When CeCu2NpO2Se2 [#99] is calculated with r²SCAN, the formation energy is -2.07 eV/atom.
When Ba2OTe [#63] is calculated with r2SCAN+rVV10, the formation energy is -2.43 eV/atom.
When Zn2MnO4 [#95] is calculated with r2SCAN+U, the formation energy is -1.81 eV/atom.
We ran r²SCAN on Y3Ni4Si4 [#71] and found that its formation energy is -0.79 eV/atom.
When PbGaPuO5 [#15] is calculated with r2SCAN+U, the formation energy is -2.29 eV/atom.
We ran r2SCAN+U+rVV10 on C3H9F6N3O2V2 [P2221] and found that its formation energy is -1.34 eV/atom.
When LaScPt2 [#166] is calculated with r²SCAN, the formation energy is -1.21 eV/atom.
When SrNi4C [#191] is calculated with r²SCAN, the formation energy is 0.00 eV/atom.